Calculated properties

We ran HSE06 on an O vacancy near the interface of SiO2 on GaN(1-100) (1.4 Å into the amorphous SiO2 from interface 2, at a site bonded to 2 Si) (remark: one site in one model; a metastable level; this method missed its lab check) and found that its (+2/+1) charge transition level above the VBM of GaN is 2.02 eV, its Ec − E(+2/+1), GaN is 1.19 eV, its (+2/+1) charge transition level above the a-SiO2 VBM is 3.25 eV, its (+2/+1) charge transition level below the CBM of amorphous SiO2 is 4.22 eV, its (+1/0) charge transition level above the VBM of GaN is 1.17 eV and its Ec − E(+1/0), GaN is 2.04 eV.

We ran r2SCAN + T-matrix and Boltzmann transport on a ruthenium dopant on a boron site (RuB) in c-boron arsenide (defects of charge +1 at 1 × 10²⁰ cm⁻³, no scattering by free electrons or holes) (remark: this method missed its lab check on dopants that give free carriers) and found that its lattice thermal conductivity at room temperature with defect scattering from the mass difference only is 164 W/mK and its κ_lat at room temperature with the defect modeled as a pure force-constant perturbation is 204 W/mK.

When the reaction Si-O + HF → Si-F + H-O of one molecule with one Si-O bond in bond-switching model of amorphous SiO2 at normal density (for one 1.62 Å Si–O bond chosen for its low-energy transition state, attacked Si coordinated by 4 O, leaving O by 2 Si, Si–O–Si angle 122°) is calculated with transition-state theory on r2SCAN+rVV10 (remark: not checked against measurements; the glass is a bond-switching model; may be several orders of magnitude too high; the attacked bond doesn't fully break; no tunnelling or back reaction), the log10 of the reaction rate constant k in s⁻¹ at 25 °C, starting from the molecular precursor state beside the bond is 3.0 and the log10 of the reaction rate per bond in s⁻¹ at 25 °C, in equilibrium with the gas at 1 bar is 3.0.

When the reaction O-H* + AsH3 → O-AsH2* + H2 on amorphous Si2N2O (1.7 NH2/nm², 3.4 OH/nm², 3.4 NH/nm²) (surface cell area 1.18 nm², p = 10 Pa) is calculated with transition-state theory on HSE06-D3(BJ)//r2SCAN+rVV10 (remark: r2SCAN+rVV10 missed its lab check on sticking probabilities; its edge-sharing tetrahedra may be unusually reactive; one patch of a glass that a learned potential made; the slab has a lower form; with estimated vibrations), the log10 of the first-order rate constant for reaction of the adsorbed species, in s⁻¹, at 250 °C is -12.3.

When a pair of neutral Ca and Mn atoms in vacuum (most stable electronic state found, E = 0 for the dissociated atoms) is calculated with scalar-relativistic MP2 (remark: not checked against measurements), the interaction potential at an internuclear distance of 1.6 Å is 5.795 eV.

When an iron interstitial (Fe_i) in β-silicon nitride (M_tot = 4 μ_B at q = +2, M_tot = 3 μ_B at q = +1) is calculated with HISS (remark: such values missed their lab check), the PL FWHM (0 K, electron capture, initial charge +2) is 0.57 eV and the PL band width W(0 K) for hole capture by the +1 state is 0.58 eV.

When gaseous Ir(EtCp)(C2H4)2 (name: (ethylcyclopentadienyl)bis(ethylene)iridium) is calculated with ωB97M-V//ωB97X-D3(BJ) (remark: not checked against measurements), the vertical ionisation energy (VIE) is 7.41 eV and the adiabatic IP is 6.83 eV.

When polar orthorhombic (Pca21) Hf0.5Zr0.5O2 with Al on 6.25% of the cation sites and compensating vacancies on 1.56% of the O sites (Hf15Zr15Al2O63 SQS (one configuration), (111) film strained biaxially by +2%, collective polarization reversal with role reversal of polar and spacer layers) is calculated with r2SCAN+rVV10 (remark: not checked against measurements; the saddle didn't fully converge; the band's highest image may be no saddle; another path to the same state is lower), the transition-state energy for polarization switching, relative to the initial polar state is 54.9 meV per formula unit.

When an isolated neutral Co–Co atom pair (most stable electronic state found, E = 0 for the dissociated atoms) is calculated with scalar-relativistic CCSD(T) (remark: not checked against measurements), the interaction potential at an internuclear distance of 0.6 Å is 589.2 eV, the interaction potential at an internuclear distance of 0.7 Å is 322.7 eV, the interaction potential at an internuclear distance of 0.8 Å is 185.8 eV, the interaction potential at an internuclear distance of 0.9 Å is 109.1 eV, the interaction potential at an internuclear distance of 1 Å is 64.55 eV and the interaction potential at an internuclear distance of 1.1 Å is 38.01 eV.

When scission of chemisorbed Ta(CH2) into adsorbed Ta and adsorbed CH2 on Si-terminated TaSi2(10-12) is calculated with r2SCAN+rVV10//rev-vdW-DF2 (remark: this method puts whole depositions too far uphill; the surface itself rearranges), the reaction energy at infinite separation of the adsorbed species is 0.35 eV.

When gaseous TiCl2(NEt2)⁻ (triplet, anion of: dichloro(diethylamido)titanium) is calculated with ωB97X-D3(BJ), the zero point energy (ZPE) is 3.800 eV.

We ran CCSD(T)//ωB97X-D3(BJ) on the electron-attachment-induced cleavage of vapor-phase C2H5 into neutral CH3CH and the atomic hydrogen anion (parent molecule: ethyl radical) (remark: not checked against measurements; a ground state's spin is unsure) and found that its thermodynamic energy threshold E_thr at 0 K is 3.85 eV.

We ran rev-vdW-DF2 on the reaction acac* + O* → CH3C(O)CHC(CH2)O* + OH* on Cu(111) (acac: acetylacetonate) (remark: this method missed its lab check; a lower minimum lies just before the saddle) and found that its activation barrier with respect to the separately adsorbed reactants is 0.46 eV.

When a Ge dangling bond backed by two Si and one Ge near the interface of SiO2 on relaxed Si0.25Ge0.75(001) (1.4 Å into the Si0.25Ge0.75 from interface 1, total charge 0, reaction: Ge• + H2O → Ge-OH + H) is calculated with LC-ωPBE (remark: one path at one site in one model; the released atom ends up bonded, not free; not checked against measurements), the energy of the initial state with respect to the neutral dangling bond plus free H2O is 0.11 eV, the ETS − E(DB⁰) − E(H2O, gas) is 1.77 eV and the relative energy of the final state (zero: separated neutral dangling bond and H2O gas molecule) is 0.63 eV.

We ran ωB97M-V/SMD//B3LYP-D4 on the cleavage of the Y-O bond in Y(OH)2(H2O)-OSi(OH)3 (a model cluster for Y silicate) by aqueous HF (3 additional explicit water molecules, 1 M etchant, pathway in which the metal first binds the incoming group) (remark: this method missed its lab check; the metal has fewer neighbors than in many solids, so may react far more easily than its film; the metal may hold too few waters; ωB97M-V's barriers on metals are below measured ones; forms with a further bridge, which can be much lower, were left out) and found that its Δ‡G at 25 °C (greatest increase from the reactants or any preceding local minimum) is 46.1 kJ mol⁻¹ and its decadic logarithm of the Eyring–Polanyi rate per bond in s⁻¹ at 25 °C with etchant at 1 mol dm⁻³ is 4.7.

We ran PBEsol ΔSCF on r2SCAN+rVV10 geometries on an O atom (bonded to S, and to Rh of the surface) of intact adsorbed SOCl2 on bare (111)-oriented rhodium surface (adsorption density 1.01 nm⁻²) (remark: not checked against measurements; at best metastable, as a reacted form is lower) and found that its O 1s binding energy shift relative to O bonded to S in gas-phase SOCl2 (work function of the adsorbate-free surface added) is -2.86 eV.

When the reaction H2O(g) → OH* + H* (dissociative adsorption) at the two atoms of one dimer (bare Si and bare Si) on otherwise H-covered Si(001)-2×1 (2.36 nm² cell) is calculated with transition-state theory on HSE06-D3(BJ)//r2SCAN+rVV10 with a CCSD(T) cluster correction (remark: r2SCAN+rVV10 missed its lab check on barriers), the common logarithm of the rate constant in s⁻¹ for the adsorbed reactant to cross the barrier at 800 °C is 11.4 and the common logarithm of the rate constant in s⁻¹ for the adsorbed reactant to cross the barrier at 1000 °C is 11.6.

When a V_O filled by one H in amorphous In-Zn-O, In:Zn = 5:1 (average over sites) is calculated with r²SCAN (remark: a learned potential made the glass; not checked against measurements; leaves out levels buried in the valence band, so may be too shallow; some of its traps are shallow in r2SCAN, and may ionise in a larger cell), the EKS − E_CBM for the filled defect level, q = -1 is -0.01 eV.

When interstitial rhodium (Rh_i) in orthorhombic RhSi (rhodium silicide) (Pnma, no. 62) is calculated with RPBE + defect scattering theory (remark: not checked against measurements; only the initial slope, as a whole at.% may add far less; may depend on the cell's size), the direction-averaged residual resistivity per atomic percent in the dilute limit is 347 μΩ cm per at.%.

When o-HfO2 (Pca2₁, polar) ((011) thin film, +2% biaxial misfit strain, collective polarization reversal passing through the tetragonal structure) is calculated with LDA (remark: not checked against measurements; the tetragonal structure is distorted), the transition-state energy for polarization switching, relative to the initial polar state is 82.4 meV per formula unit and the spontaneous polarisation along c, taken as half the switched charge is 52.1 μC cm⁻².

When the aqueous cleavage of the Si-N bond of Si(NH2)3-N(CH3)2 (a cluster model of SiCN) by acid hydrolysis with H3O⁺ (3 further explicit waters, etchant at 1 mol/L, associative path) is calculated with r2SCAN-D4/SMD//B3LYP-D4 (remark: this method missed its lab check), the G_rel of the product complex (25 °C, reference: infinitely separated reactants) is -159.0 kJ mol⁻¹.

When the reaction O-H* + Si(nPr)(OMe)3 → O-Si(nPr)(OMe)2* + MeOH (Si(nPr)(OMe)3 = trimethoxy(propyl)silane) on amorphous WO3 slab with a surface OH density of 4.1 per nm², modeling the native oxide on tungsten (surface cell area 1.46 nm²) is calculated with optB88-vdW//r2SCAN+rVV10 (remark: not checked against measurements; one patch of a glass that a learned potential made), the final-state energy with products adsorbed, relative to reactants at infinite separation is -1.87 eV, the reaction energy from the separated reactants to the separated products is -0.94 eV, the reaction energy including product desorption, relative to the separated reactants, with the surface annealed is -1.09 eV and the ΔE_des (gaseous product) is 0.93 eV.

When an In atom (bonded to 6 O; 2.70 Å from the defect) at interstitial H (charge +1; as a hydroxyl; nearest metals In at 2.5 Å, Zn at 2.5 Å, Zn at 2.7 Å, Zn at 2.7 Å and In at 2.7 Å) in amorphous InGaZnO4 (cooled at 270 K/ps) is calculated with r²SCAN (remark: not checked against measurements; a learned potential made the glass; without the cell's charged background, about 0.2 eV higher per unit of positive charge; with the core hole its sign may differ), the initial-state contribution to the In 1s binding energy shift from the average over In atoms in the defect-free film is 0.59 eV and the initial-state indium 1s core-electron binding energy minus that of the same atom without the defect is 0.30 eV.

We ran HSE06 (partly with r2SCAN force constants) + T-matrix and Boltzmann transport on a rhodium dopant on a gallium site (RhGa) in GaN (gallium nitride) (defects of charge +2 at 1 × 10²⁰ cm⁻³, no scattering by free electrons or holes) (remark: the same calculation in r2SCAN missed its lab check on dopants that give free carriers; the defect's scattering is probably a little low; from a small supercell, whose images affect the defect strongly) and found that its phonon thermal conductivity normal to the c-axis at room temperature is 140 W/mK and its lattice thermal conductivity along the c axis at room temperature is 127 W/mK.

We ran LDA on rutile-type TiO2 with 2 substitutional Al on the Ti sublattice and 1 vacancy on the O sublattice per 16-formula-unit cell (most stable configuration found, (101)-oriented film coherently strained on RuO2, P1 symmetry, axes of the ideal rutile cell, monodomain, 0 K, fixed strain) (remark: the same calculation in r2SCAN+rVV10 missed its lab check; the rutile cell can't hold a distortion that may lower it; for one orientation of the dopants; the cell is polar, so this may be a frozen ferroelectric's response; r2SCAN+rVV10 missed a lab check of how strain shifts anatase's soft mode; undoped rutile TiO2 comes out much too soft) and found that its field-induced polarization perpendicular to the film at 1 MV/cm, for the softer field polarity is 14.53 μC cm⁻² and its out-of-plane energy storage density at 1 MV/cm (softer polarity) is 6.27 J/cm³.

When a Ga atom (bonded to 6 O at 1.86 to 2.16 Å) in a-InGaZnO (In:Ga:Zn = 3:1:1) (melt-quench model no. 1, without defects) is calculated with HSE06 on r2SCAN geometries (remark: such values missed their lab check; a learned potential made the glass), the gallium-71 quadrupolar coupling C_Q is -26.6 MHz.

When a junction of two bcc Mo(110) electrodes separated by O at 28.5 atoms per nm² (bottom-up layer sequence, 0° between close-packed rows) is calculated with PBEsol (remark: the same calculation in r2SCAN missed its lab check; an idealized interface; the parted faces rebuild; a lower structure may exist), the work of separation at the weakest cut is 0.93 J/m^2.

We ran HSE06 on r2SCAN geometries on an In atom (bonded to 6 O at 2.09 to 2.52 Å) in amorphous oxide of In and Zn in the atomic ratio 2:1 (melt-quench model no. 1, without defects) (remark: such values missed their lab check, which had only other elements; a learned potential made the glass) and found that its ¹¹⁵In quadrupolar coupling constant C_Q is 277 MHz.

We ran PBEsol on Sr/F co-substituted rutile TiO2 (1 Ti-site Sr and 2 O-site F per 16 f.u.) (lowest-energy configuration found, relaxed to zero stress, space group P1, parent rutile axes with a ≤ b) (remark: the same calculation in PBEsol on the r2SCAN+rVV10 structure missed its lab check; the rutile cell can't hold a distortion that may lower it) and found that its a-axis high-frequency permittivity ε∞ is 6.37, its ion-clamped dielectric constant along b is 6.29 and its cc component of the high-frequency dielectric tensor ε∞ is 7.47.

We ran BEEF-vdW on rev-vdW-DF2 geometries on an ordered monolayer of the amine C12H27N (R-NH2 → RNH2*, R = dodecyl) on bare (-111) surface of the monoclinic polymorph of ZrO2 (packing density 4.51 molecules/nm², 2 per supercell) (remark: not checked against measurements) and found that its energy of reaction per attached molecule starting from the unfunctionalised substrate and the gas (negative if downhill) is -1.26 eV.

We ran r²SCAN on one hydrogen atom introduced into the amorphous Ta36Si14N50 structure (in one cell, at the most stable site, with nearby atoms Si 1.63, Ta 1.89, N 2.46 Å away, without zero-point energy) (remark: not checked against measurements; a cell of the glass isn't fully settled; a learned potential made the glass) and found that its ΔE_sol per atom from H2(g) at the lowest-energy site is -0.21 eV.

We ran r²SCAN on an O atom (bonded to 3 Hf at 2.04 to 2.13 Å; 2.6 Å from the defect's centre; 4.3 Å into the monoclinic HfO2(010) from the electrode's outer plane) at F on O's site (2.1 Å into the monoclinic HfO2(010) from the electrode's outer plane) in a stack of HfO2 (monoclinic, (010) orientation) between TiN(001) electrode layers (remark: one small model of the interface; the stack has a lower, rebuilt form; includes a wider rearrangement of the stack; atoms move off their sites) and found that its Bader charge on O in the ground state is -1.32 e and its electron gain on the core-hole atom in bands within about 1 eV of the Fermi level is 0.01.